Task: estimate the HSE result for a Te substitutional on O (Te(O)) in monoclinic O2Zr (charge +1, spin 1/2, on the O site with 3 Zr at a mean 2.09 Å, about C1 symmetry, nucleus: O with 3 Zr at 2.05 to 2.31 Å, 2.64 Å from the atom with the most spin) (remark: this charge is never the stable one).
Answer: isotropic ¹⁷O hyperfine constant A_iso -21.1 MHz, ¹⁷O anisotropic HFCC A_aniso (A∥ = A_iso + 2A_aniso) -14.8 MHz, ¹⁷O nuclear quadrupole coupling e²Qq/h -0.62 MHz, asymmetry of the EFG tensor 0.40, N↑ − N↓ in the atom's Voronoi cell 0.094 electrons and s-projected spin magnetization within the atom's PAW sphere 0.003 electrons

Task: estimate the HSE result for Sr on Hf's site next to W on Hf's site in monoclinic HfO2 (P21/c) (charge -2, spin 1, about C1 symmetry, nucleus: O with 2 Hf at 2.04 to 2.09 Å and 1 W at 2.08 Å, 2.08 Å from the atom with the most spin).
Answer: isotropic ¹⁷O hyperfine constant A_iso 2.67 MHz, ¹⁷O anisotropic HFCC A_aniso (A∥ = A_iso + 2A_aniso) -2.47 MHz, ¹⁷O nuclear quadrupole coupling e²Qq/h -3.00 MHz, asymmetry of the EFG tensor 0.50, N↑ − N↓ in the atom's Voronoi cell 0.076 electrons and s-projected spin magnetization within the atom's PAW sphere -0.001 electrons

Task: estimate the PBEsol on HSE06 geometries result for a complex of a Sr substitutional on Hf and a missing O atom (Sr(Hf)–v(O)) in hafnium zirconium oxide (HfZrO4) (Pc, #7) (polar orthorhombic phase, Hf and Zr in alternate (001) planes, charge +1, spin 1/2, on the O site with 2 Hf and 1 Zr at a mean 2.11 Å, about C1 symmetry, nucleus: O with 2 Hf at 2.11 to 2.18 Å, 1 O at 2.20 Å and 1 Zr at 2.21 Å, 2.2 Å from the atom with the most spin) (remark: this charge is never the stable one).
Answer: isotropic ¹⁷O hyperfine constant A_iso -39.3 MHz, ¹⁷O anisotropic HFCC A_aniso (A∥ = A_iso + 2A_aniso) -67.4 MHz, ¹⁷O nuclear quadrupole coupling e²Qq/h -6.22 MHz and N↑ − N↓ in the atom's Voronoi cell 0.436 electrons

Task: estimate the HSE result for Ga on Si's site next to interstitial K in α-quartz SiO2 (P3221) (charge +1, spin 1/2, about C1 symmetry, nucleus: O with 1 Si at 1.62 Å, 1 Ga at 1.81 Å and 1 K at 2.77 Å, 2.47 Å from the atom with the most spin) (remark: HSE06, which gave the structure, may spread the hole too far).
Answer: isotropic ¹⁷O hyperfine constant A_iso -25.6 MHz, ¹⁷O anisotropic HFCC A_aniso (A∥ = A_iso + 2A_aniso) -37.1 MHz, N↑ − N↓ in the atom's Voronoi cell 0.217 electrons, s-projected spin magnetization within the atom's PAW sphere 0.005 electrons and site-projected net spin of p character (PAW sphere) 0.191 electrons

Task: estimate the PBEsol on HSE06 geometries result for a complex of a F substitutional on O and a La substitutional on Al (F(O)–La(Al)) in alpha-Al2O3 (charge 0, spin 1/2, about C1 symmetry, nucleus: O with 4 Al at 1.87 to 2.01 Å, 2.01 Å from the atom with the most spin) (remark: this charge is never the stable one).
Answer: isotropic ¹⁷O hyperfine constant A_iso -49.3 MHz, ¹⁷O anisotropic HFCC A_aniso (A∥ = A_iso + 2A_aniso) -4.11 MHz, ¹⁷O nuclear quadrupole coupling e²Qq/h 2.17 MHz and N↑ − N↓ in the atom's Voronoi cell 0.033 electrons

Task: estimate the PBEsol on HSE06 geometries result for a vanadium substitutional on Mg in periclase (MgO) (charge 0, spin 3/2, about Oh symmetry, nucleus: O with 5 Mg at 2.08 to 2.11 Å and 1 V at 2.14 Å, 2.14 Å from the atom with the most spin, mean of 6 alike).
Answer: isotropic ¹⁷O hyperfine constant A_iso 1.72 MHz, ¹⁷O anisotropic HFCC A_aniso (A∥ = A_iso + 2A_aniso) 1.20 MHz, ¹⁷O nuclear quadrupole coupling e²Qq/h -0.91 MHz and N↑ − N↓ in the atom's Voronoi cell 0.052 electrons

Q: What does HSE give for a Ti substitutional on Ga (Ti(Ga)) in beta-Ga2O3 (charge 0, spin 1/2, on the Ga site with 6 O at a mean 2.00 Å, about Cs symmetry, nucleus: O with 3 Ga at 1.86 to 2.05 Å and 1 Ti at 2.14 Å, 2.14 Å from the atom with the most spin, mean of 2 alike)?
A: The isotropic ¹⁷O hyperfine constant A_iso is 1.82 MHz, the ¹⁷O anisotropic HFCC A_aniso (A∥ = A_iso + 2A_aniso) is -1.17 MHz, the ¹⁷O nuclear quadrupole coupling e²Qq/h is -2.89 MHz, the asymmetry of the EFG tensor is 0.82, the N↑ − N↓ in the atom's Voronoi cell is 0.016 electrons and the site-projected net spin of p character (PAW sphere) is -0.001 electrons.

Q: What does r2SCAN on HSE06 geometries give for a complex of a N substitutional on O and a N substitutional on O (N(O)–N(O)) in bixbyite O3Y2 (charge +2, spin 1, about C2 symmetry, nucleus: O with 4 Y at 2.28 to 2.32 Å, 2.92 Å from the atom with the most spin, mean of 2 alike) (remark: in a test radical the isotropic part was over 25% off the all-electron value)?
A: The isotropic ¹⁷O hyperfine constant A_iso is -2.63 MHz and the ¹⁷O anisotropic HFCC A_aniso (A∥ = A_iso + 2A_aniso) is -1.58 MHz.

Q: What does PBEsol on HSE06 geometries give for F on O's site next to a vacancy of Ge in α-quartz GeO2 (P3121) (charge 0, spin 1/2, about C1 symmetry, nucleus: O with 2 Ge at 1.74 to 1.75 Å, 2.88 Å from the atom with the most spin)?
A: The isotropic ¹⁷O hyperfine constant A_iso is -7.33 MHz, the ¹⁷O anisotropic HFCC A_aniso (A∥ = A_iso + 2A_aniso) is -3.06 MHz, the ¹⁷O nuclear quadrupole coupling e²Qq/h is -7.33 MHz and the N↑ − N↓ in the atom's Voronoi cell is 0.018 electrons.

Q: What does r2SCAN on HSE06 geometries give for W on Ti's site in tetragonal SrTiO3 (I4/mcm) (charge +1, spin 1/2, about C1 symmetry, nucleus: O with 1 Ti at 1.96 Å, 1 W at 1.97 Å and 2 Sr at 2.72 to 2.81 Å, 1.97 Å from the atom with the most spin) (remark: some of the distortion may be the host's own; in a test radical the isotropic part was over 25% off the all-electron value)?
A: The isotropic ¹⁷O hyperfine constant A_iso is 1.76 MHz and the ¹⁷O anisotropic HFCC A_aniso (A∥ = A_iso + 2A_aniso) is -1.13 MHz.

Q: What does r2SCAN on HSE06 geometries give for a Mn substitutional on Sn (Mn(Sn)) in rutile O2Sn (charge 0, spin 3/2, about D2h symmetry, nucleus: O with 1 Mn at 1.96 Å and 2 Sn at 2.09 Å, 1.96 Å from the atom with the most spin, mean of 2 alike) (remark: in a test radical the isotropic part was over 25% off the all-electron value)?
A: The isotropic ¹⁷O hyperfine constant A_iso is 0.22 MHz and the ¹⁷O anisotropic HFCC A_aniso (A∥ = A_iso + 2A_aniso) is 2.48 MHz.